Simulation summary

Task: estimate the PBE+D3(BJ) result for ordered W₀.₂₅Mo₀.₇₅S₂ in Pmm2 (+3% biaxial (010) strain at constant perpendicular cell length).
Answer: average nearest-neighbor distance 2.422 Å, minimum first-shell distance around W 2.418 Å and distance from W to its farthest first-shell neighbor 2.426 Å

Task: estimate the PBEsol result for PdPtSbSn in P3m1 (lattice parameters set to PdPtSbBi values).
Answer: average nearest-neighbor distance 2.779 Å and mean bond length between the Sn site and its 6 nearest neighbours 2.804 Å

Q: What does LDA give for Ga₅Al₃As₄Sb₄ in Cm (uniaxial ε_[100] = +2%, ε_⊥ = 0)?
A: The average nearest-neighbor distance is 2.512 Å, the minimum first-shell distance around Sb is 2.570 Å and the distance from Sb to its farthest first-shell neighbor is 2.683 Å.

Q: What does PBE give for ScTaO4 in Pbcn (on the lattice of AlTaO4)?
A: The average nearest-neighbor distance is 1.919 Å and the mean bond length between the Sc site and its 6 nearest neighbours is 2.006 Å.

Q: What does PBEsol give for elpasolite Cs₂LiLaCl₆ ([001]–[110] shear strain: +1.5%)?
A: The average nearest-neighbor distance is 2.805 Å, the minimum first-shell distance around La is 2.741 Å and the distance from La to its farthest first-shell neighbor is 2.741 Å.

Task: estimate the PBEsol result for CuAsS₂ in P4̄m2 (lattice parameters set to CuAsSe₂ values).
Answer: average nearest-neighbor distance 2.464 Å and mean bond length between the S site and its 4 nearest neighbours 2.484 Å

Task: estimate the PBEsol result for VMo₂N₃ in P6̄m2 (+2.4% biaxial (112̄0) strain at constant perpendicular cell length).
Answer: average nearest-neighbor distance 2.144 Å, minimum first-shell distance around Mo 2.177 Å and distance from Mo to its farthest first-shell neighbor 2.206 Å

Task: estimate the PBEsol result for Ta₂MoGa in Fm3̄m (lattice parameters set to Ta₂MoHg values).
Answer: average nearest-neighbor distance 2.833 Å and mean bond length between the Ga site and its 8 nearest neighbours 2.833 Å

Q: What does PBEsol give for cubic BAs in F4̄3m ([110]–[001] shear strain: +2.25%)?
A: The average nearest-neighbor distance is 2.055 Å, the minimum first-shell distance around B is 2.055 Å and the distance from B to its farthest first-shell neighbor is 2.083 Å.

Q: What does PBE give for a sheet of ordered MoSe₀.₅Te₁.₅ (uniaxial Δa/a_0 = +1% at fixed transverse dimensions, with a the shortest lattice vector)?
A: The average nearest-neighbor distance is 2.640 Å, the thickness t measured between outermost atomic centres is 3.675 Å, the minimum first-shell distance around Te is 2.721 Å and the distance from Te to its farthest first-shell neighbor is 2.735 Å.

Task: estimate the PBE+D3(BJ) result for Sn3S5Se in P3m1 (+1.5% biaxial strain in the (0001) plane, other dimensions held).
Answer: average nearest-neighbor distance 2.619 Å, minimum first-shell distance around Sn 2.606 Å and distance from Sn to its farthest first-shell neighbor 2.703 Å

Task: estimate the PBEsol result for CuAu-ordered InGaSb2 in P-4m2 (+1.8% shear strain between [110] and [001]).
Answer: average nearest-neighbor distance 2.701 Å, minimum first-shell distance around In 2.795 Å and distance from In to its farthest first-shell neighbor 2.806 Å

Q: What does PBEsol give for Cs2VPbCl6 in Fm-3m (on the lattice of Cs2VPbBr6)?
A: The average nearest-neighbor distance is 2.870 Å and the mean first-shell distance at the Cl site is 2.555 Å.

Task: estimate the PBE+D3(BJ) result for SrHBr in P4/nmm (lattice parameters set to SrHI values).
Answer: average nearest-neighbor distance 2.796 Å and mean bond length between the Br site and its 8 nearest neighbours 3.342 Å

Q: What does PBE give for Sr₂ZrVO₆ in P4/mmm (+4.5% biaxial (001) strain at constant perpendicular cell length)?
A: The average nearest-neighbor distance is 2.202 Å, the minimum first-shell distance around Sr is 2.917 Å and the distance from Sr to its farthest first-shell neighbor is 2.962 Å.

Task: estimate the PBEsol result for ordered Ge₀.₅Si₂.₅N₄ in Pm (+1% biaxial (010) strain at constant perpendicular cell length).
Answer: average nearest-neighbor distance 1.753 Å, minimum first-shell distance around Si 1.732 Å and distance from Si to its farthest first-shell neighbor 1.771 Å